First-principles data

Ge–H bond of the SiGe model cluster GeH₂(SiH₃)–H oxidized by aqueous H₂O₂ in the presence of HCl, extra explicit H2O: 3, etchant: 1 M and preassociated, oxidation: single-step by PBE0-D3(BJ)/SMD//B3LYP-D4 (remark: this method missed its lab check; B3LYP-D4 and ωB97M-V disagree, so the saddle may be misplaced; ωB97M-V's barriers for Ge and SiGe are far above those from measured etch rates) → maximum Gibbs energy rise from the reactants or any minimum to a later transition state at 25 °C 106.3 kJ/mol, lg(k/s⁻¹) per bond from Eyring theory at 25 °C and c(preassociated etchant) = 1 mol/L -5.8
Si-Si bond of the SiGe cluster model SiF₃-Si(SiH₃)₂GeH₃ undergoing oxidation by HO₂⁻ in aqueous solution, 3 additional explicit water molecules, 1 M etchant, stepwise oxidation, alternative to the lowest pathway found by LC-ωPBE-D3(BJ)/SMD//B3LYP-D4 (remark: this method missed its lab check; rough, as a constrained structure stands in for a saddle) → maximum Gibbs energy rise from the reactants or any minimum to a later transition state at 25 °C 110.6 kJ/mol
Si-O bond breaking by acid hydrolysis (H₃O⁺, aqueous) in the SiF₃-OSiH₃ cluster model of SiO₂, without additional explicit water molecules, etchant 1 mol L⁻¹, associative route by r2SCAN-D4/SMD//B3LYP-D4 (remark: this method missed its lab check; with so few waters the barrier may be far off) → maximum Gibbs energy rise from the reactants or any minimum to a later transition state at 25 °C 111.0 kJ/mol, log10(k_Eyring/s⁻¹) per bond at 25 °C with 1 mol/L etchant -6.7
hydrolytic cleavage of the zirconium–oxygen bond of the ZrO₂ model compound Zr(OH)F₂-OZr(OH)₃ by H2O in an aqueous medium, 3 extra explicit H2O, pure water, hydrolysis reaction by ωB97M-V/C-PCM//B3LYP-D4 (remark: this method missed its lab check; the metal has fewer neighbors than in many solids, so may react far more easily than its film; the metal may hold too few waters; ωB97M-V's barriers on metals are below measured ones; forms with a further bridge, which can be much lower, were left out) → maximum Gibbs energy rise from the reactants or any minimum to a later transition state at 25 °C 60.5 kJ/mol, common logarithm of the transition-state theory (TST) rate per bond per second in pure water at 25 °C 2.2
cleavage of the Al–N bond by HF in water for the Al(OH)F(H₂O)-NHAl(OH)₂(H₂O) cluster model of AlN, 1 M etchant, 3 more waters treated explicitly, bond from the metal to the incoming group forms first by ωB97M-V/C-PCM//B3LYP-D4 (remark: this method missed its lab check; the metal has fewer neighbors than in many solids, so may react far more easily than its film; the metal may hold too few waters; ωB97M-V's barriers on metals are below measured ones; forms with a further bridge, which can be much lower, were left out) → maximum Gibbs energy rise from the reactants or any minimum to a later transition state at 25 °C 59.9 kJ/mol, log10(k_Eyring/s⁻¹) per bond at 25 °C with 1 mol/L etchant 2.3
the aqueous cleavage of the Sn-N bond of SnF3-NHSn(OH)3 (a cluster model of the oxidised surface of a nitride of Sn) by F⁻, 3 further explicit waters, etchant at 1 mol/L, a path on which the metal first binds the new group by r2SCAN-D4/SMD//B3LYP-D4 (remark: this method missed its lab check; a lower path may exist; the metal has fewer neighbors than in many solids, so may react far more easily than its film; the metal may hold too few waters; ωB97M-V's barriers on metals are below measured ones; forms with a further bridge, which can be much lower, were left out) → maximum Gibbs energy rise from the reactants or any minimum to a later transition state at 25 °C 111.4 kJ/mol, log10(k_Eyring/s⁻¹) per bond at 25 °C with 1 mol/L etchant -6.7
SiH₃-SiH₃ as a silicon cluster model, Si-Si bond oxidized by H₂O₂(aq), 2 more waters included explicitly, 1 mol dm⁻³ etchant, oxidation proceeds stepwise by DLPNO-CCSD(T)/CBS//B3LYP-D4 plus ωB97M-V/SMD solvation (remark: this method missed its lab check) → maximum Gibbs energy rise from the reactants or any minimum to a later transition state at 25 °C 127.6 kJ/mol, log10(k_Eyring/s⁻¹) per bond at 25 °C with 1 mol/L etchant -9.6
Si–C cleavage reaction of Si(OH)₃-CH₂SiH₃ (a cluster modeling SiC or SiCO) with HF in water, explicit solvation by 3 further H2O, 1 mol dm⁻³ etchant, associative mechanism as an alternative to the lowest route found by ωB97M-V/C-PCM//B3LYP-D4 (remark: this method missed its lab check) → maximum Gibbs energy rise from the reactants or any minimum to a later transition state at 25 °C 162.4 kJ/mol
aqueous cleavage of the Si-N bond of Si(SiH3)2(NH2)-NHSiH3 (a cluster model of silicon-rich nitride) by F⁻, 3 added explicit waters, c(etchant) = 1 mol/L, along the associative path by r2SCAN-D4/SMD//B3LYP-D4 (remark: this method missed its lab check; rough, as its top isn't a saddle; ωB97M-V's Si-N barriers are far below those from measured etch rates) → maximum Gibbs energy rise from the reactants or any minimum to a later transition state at 25 °C 70.7 kJ/mol, log10(k_Eyring/s⁻¹) per bond at 25 °C with 1 mol/L etchant 0.4
aqueous hydrolysis of the silicon model compound Si(SiH₃)(OH)₂-SiH₃ at the Si-Si bond, 1 M etchant, no further explicit water, direct path not via an adduct by ωB97M-V/C-PCM//B3LYP-D4 (remark: this method missed its lab check) → maximum Gibbs energy rise from the reactants or any minimum to a later transition state at 25 °C 138.8 kJ/mol, common logarithm of the transition-state theory (TST) rate per bond per second in pure water at 25 °C -11.5
reaction of H₂F₃⁻ with Si(OH)₂-O in the Si(OH)₂O(SiH₂O)₃ ring (cluster model of SiO₂) in aqueous solution, breaking the Si-O bond, 3 added explicit waters, c(etchant) = 1 mol/L, along the associative path by ωB97M-V/C-PCM//B3LYP-D4 (remark: this method missed its lab check) → maximum Gibbs energy rise from the reactants or any minimum to a later transition state at 25 °C 49.4 kJ/mol, log10(k_Eyring/s⁻¹) per bond at 25 °C with 1 mol/L etchant 4.1
OH⁻ cleavage of the Si-O bond in Si(OSiH₃)(OH)₂-OH, a cluster model of SiO₂, in aqueous solution, 3 added explicit waters, c(etchant) = 1 mol/L, along the associative path by LC-ωPBE-D3(BJ)/SMD//B3LYP-D4 (remark: this method missed its lab check) → maximum Gibbs energy rise from the reactants or any minimum to a later transition state at 25 °C 58.3 kJ/mol, log10(k_Eyring/s⁻¹) per bond at 25 °C with 1 mol/L etchant 2.6
aqueous cleavage of the Si-O bond of Si(CH=CH2)(CH3)2-OSiH3 (a cluster model of a silylated oxide or low-k film) by F⁻, 3 added explicit waters, c(etchant) = 1 mol/L, along the associative path by LC-ωPBE-D3(BJ)/SMD//B3LYP-D4 (remark: this method missed its lab check) → maximum Gibbs energy rise from the reactants or any minimum to a later transition state at 25 °C 93.2 kJ/mol, log10(k_Eyring/s⁻¹) per bond at 25 °C with 1 mol/L etchant -3.5
reaction of the F⁻ anion with TiF₃–OTi(OH)₃ (model compound for TiO₂) that cleaves the Ti–O linkage in water, 1 M etchant, 3 more waters treated explicitly, bond from the metal to the incoming group forms first by PBE0-D3(BJ)/SMD//B3LYP-D4 (remark: this method missed its lab check; the metal has fewer neighbors than in many solids, so may react far more easily than its film; the metal may hold too few waters; ωB97M-V's barriers on metals are below measured ones; forms with a further bridge, which can be much lower, were left out) → maximum Gibbs energy rise from the reactants or any minimum to a later transition state at 25 °C 36.8 kJ/mol, log10(k_Eyring/s⁻¹) per bond at 25 °C with 1 mol/L etchant 6.4
aqueous oxidation of the Si-B bond of SiH2(OH)-BH3⁻ (a cluster model of boron-doped silicon) by H2O2 with F⁻, extra explicit H2O: 3, etchant: 1 M and preassociated, oxidation: single-step by ωB97M-V/SMD//B3LYP-D4 (remark: this method missed its lab check; continuum solvation is poor at so high a charge) → maximum Gibbs energy rise from the reactants or any minimum to a later transition state at 25 °C 133.2 kJ/mol, lg(k/s⁻¹) per bond from Eyring theory at 25 °C and c(preassociated etchant) = 1 mol/L -10.5
aqueous-phase reaction in which H₂SO₅ oxidizes the Ge-H bond of a GeH(SiH₃)₂-H cluster used to model SiGe, extra explicit H2O: 3, etchant: 1 M and preassociated, oxidation: single-step by r2SCAN-D4/SMD//B3LYP-D4 (remark: this method missed its lab check; B3LYP-D4 and ωB97M-V disagree, so the saddle may be misplaced; ωB97M-V's barriers for Ge and SiGe are far above those from measured etch rates) → maximum Gibbs energy rise from the reactants or any minimum to a later transition state at 25 °C 71.0 kJ/mol, lg(k/s⁻¹) per bond from Eyring theory at 25 °C and c(preassociated etchant) = 1 mol/L 0.4
Si–N bond cleavage by aqueous HF₂⁻ in the silicon nitride cluster model SiF₃-NHSiH₃, 2 added explicit waters, c(etchant) = 1 mol/L, along the associative path by r2SCAN-D4/SMD//B3LYP-D4 (remark: this method missed its lab check; a deeper minimum may come first, from which it would be higher; ωB97M-V's Si-N barriers are far below those from measured etch rates) → maximum Gibbs energy rise from the reactants or any minimum to a later transition state at 25 °C 31.3 kJ/mol, log10(k_Eyring/s⁻¹) per bond at 25 °C with 1 mol/L etchant 7.3
NH₂O⁻-induced Si–Si bond breaking in water at a Si(OH)-Si vertex of the H-passivated Si10 cage mimicking Si(111), 3 added explicit waters, c(etchant) = 1 mol/L, along the associative path by LC-ωPBE-D3(BJ)/SMD//B3LYP-D4 (remark: this method missed its lab check) → maximum Gibbs energy rise from the reactants or any minimum to a later transition state at 25 °C 60.8 kJ/mol, log10(k_Eyring/s⁻¹) per bond at 25 °C with 1 mol/L etchant 2.1
hydrolytic cleavage of the scandium–nitrogen bond of the ScN model compound ScF₂(H₂O)-NHSc(OH)₂(H₂O) by H2O in an aqueous medium, 3 extra explicit H2O, pure water, hydrolysis reaction by ωB97M-V/C-PCM//B3LYP-D4 (remark: this method missed its lab check; the metal has fewer neighbors than in many solids, so may react far more easily than its film; the metal may hold too few waters; ωB97M-V's barriers on metals are below measured ones; forms with a further bridge, which can be much lower, were left out) → maximum Gibbs energy rise from the reactants or any minimum to a later transition state at 25 °C 41.0 kJ/mol, common logarithm of the transition-state theory (TST) rate per bond per second in pure water at 25 °C 5.6
reaction of the F⁻ anion with Si(OH)₂F–OSi(OH)₃ (model compound for SiO₂) that cleaves the Si–O linkage in water, without additional explicit water molecules, etchant 1 mol L⁻¹, associative route by r2SCAN-D4/SMD//B3LYP-D4 (remark: this method missed its lab check; with so few waters the barrier may be far off) → maximum Gibbs energy rise from the reactants or any minimum to a later transition state at 25 °C 64.5 kJ/mol, log10(k_Eyring/s⁻¹) per bond at 25 °C with 1 mol/L etchant 1.5
aqueous cleavage of the Si-Si bond of Si(OH)3-SiH2PH2 (a cluster model of phosphorus-doped silicon) by F⁻, explicit solvation by 3 further H2O, 1 mol dm⁻³ etchant, associative mechanism as an alternative to the lowest route found by PBE0-D3(BJ)/SMD//B3LYP-D4 (remark: this method missed its lab check) → maximum Gibbs energy rise from the reactants or any minimum to a later transition state at 25 °C 48.9 kJ/mol
the aqueous cleavage of the Si-N bond of Si(NH2)3-NH2 (a cluster model of silicon nitride) by water, 4 further explicit waters, in pure water, an alternative to the lowest path found, associative path by ωB97M-V/SMD//B3LYP-D4 (remark: this method missed its lab check; ωB97M-V's Si-N barriers are far below those from measured etch rates) → maximum Gibbs energy rise from the reactants or any minimum to a later transition state at 25 °C 78.4 kJ/mol
Si–Ge bond cleavage in SiH₂(GeH₃)-GeH₃ (a cluster model of SiGe) by OH⁻ in aqueous solution, cluster-continuum, 1 added explicit waters, etchant at 1 M, addition–elimination via an adduct by DLPNO-CCSD(T)/CBS//B3LYP-D4 plus ωB97M-V/SMD solvation (remark: this method missed its lab check; with so few waters the barrier may be far off; ωB97M-V's barriers for Ge and SiGe are far above those from measured etch rates) → maximum Gibbs energy rise from the reactants or any minimum to a later transition state at 25 °C 44.6 kJ/mol, log10(k_Eyring/s⁻¹) per bond at 25 °C with 1 mol/L etchant 5.0
Si–Si bond scission by OH⁻ in water for the silicon model cluster SiH(SiH₃)₂–SiH₃, 6 added explicit waters, c(etchant) = 1 mol/L, along the associative path by PBE0-D3(BJ)/SMD//B3LYP-D4 (remark: this method missed its lab check) → maximum Gibbs energy rise from the reactants or any minimum to a later transition state at 25 °C 64.3 kJ/mol, log10(k_Eyring/s⁻¹) per bond at 25 °C with 1 mol/L etchant 1.5
aqueous oxidation of the Si-H bond of Si(OSiH3)2(SiH3)-H (a cluster model of silicon's native oxide) by H2O2 with F⁻, 3 more explicit waters, c(etchant) = 1 mol/L, etchant preassembled, oxidation in multiple steps by ωB97M-V/SMD//B3LYP-D4 (remark: this method missed its lab check) → maximum Gibbs energy rise from the reactants or any minimum to a later transition state at 25 °C 89.2 kJ/mol, lg(k/s⁻¹) per bond from Eyring theory at 25 °C and c(preassociated etchant) = 1 mol/L -2.8
aqueous cleavage of the Si-H bond of Si-H at a corner of a ten-atom cage cut from silicon and capped with H, as on a (111) face (a cluster model of silicon) by water (helped by NH3), 3 added explicit waters, c(etchant) = 1 mol/L, along the associative path by PBE0-D3(BJ)/SMD//B3LYP-D4 (remark: this method missed its lab check) → maximum Gibbs energy rise from the reactants or any minimum to a later transition state at 25 °C 106.4 kJ/mol, log10(k_Eyring/s⁻¹) per bond at 25 °C with 1 mol/L etchant -5.8
Si–Si oxidation reaction between the HO₂⁻ anion and the SiF₃–SiH(SiH₃)₂ molecular cluster model of silicon in water, 3 more waters included explicitly, 1 mol dm⁻³ etchant, oxidation proceeds stepwise by LC-ωPBE-D3(BJ)/SMD//B3LYP-D4 (remark: this method missed its lab check; another path, with a much lower barrier, may be taken instead) → maximum Gibbs energy rise from the reactants or any minimum to a later transition state at 25 °C 63.6 kJ/mol, log10(k_Eyring/s⁻¹) per bond at 25 °C with 1 mol/L etchant 1.7
the aqueous cleavage of the P-O bond of PO(OH)2-OPO(OH)2 (a cluster model of phosphosilicate glass) by H3PO4, 3 further explicit waters, etchant at 1 mol/L, a second alternative to the lowest path found, dissociative path by ωB97M-V/C-PCM//B3LYP-D4 (remark: this method missed its lab check; rough, as a constrained structure stands in for a saddle) → maximum Gibbs energy rise from the reactants or any minimum to a later transition state at 25 °C 133.4 kJ/mol
aqueous oxidation of the Ge-Ge bond of GeH3-GeH3 (a cluster model of germanium) by H2O2 with NH3, extra explicit H2O: 3, etchant: 1 M and preassociated, oxidation: single-step by ωB97M-V/C-PCM//B3LYP-D4 (remark: this method missed its lab check; ωB97M-V's barriers for Ge and SiGe are far above those from measured etch rates) → maximum Gibbs energy rise from the reactants or any minimum to a later transition state at 25 °C 147.0 kJ/mol, lg(k/s⁻¹) per bond from Eyring theory at 25 °C and c(preassociated etchant) = 1 mol/L -13.0
aqueous cleavage of the Si-Sb bond of SiH2(OH)-SbH2 (a cluster model of antimony-doped silicon) by HF with H3O⁺, associative alternative to the most favorable pathway found, 1 M etchant as a preformed complex, 3 added explicit waters by ωB97M-V/SMD//B3LYP-D4 (remark: this method missed its lab check) → maximum Gibbs energy rise from the reactants or any minimum to a later transition state at 25 °C 76.7 kJ/mol
Si–F bond cleavage in Si(OH)₃-F by H2O in aqueous solution, without additional explicit water molecules, etchant 1 mol L⁻¹, associative route by r2SCAN-D4/SMD//B3LYP-D4 (remark: this method missed its lab check) → maximum Gibbs energy rise from the reactants or any minimum to a later transition state at 25 °C 126.0 kJ/mol, common logarithm of the transition-state theory (TST) rate per bond per second in pure water at 25 °C -9.3
aqueous oxidation of the Si-H bond of Si-H at a corner of a ten-atom cage cut from silicon and capped with H, as on a (111) face (a cluster model of silicon) by peracetic acid, 3 additional explicit water molecules, 1 M etchant, stepwise oxidation, alternative to the lowest pathway found by ωB97M-V/SMD//B3LYP-D4 (remark: this method missed its lab check) → maximum Gibbs energy rise from the reactants or any minimum to a later transition state at 25 °C 141.0 kJ/mol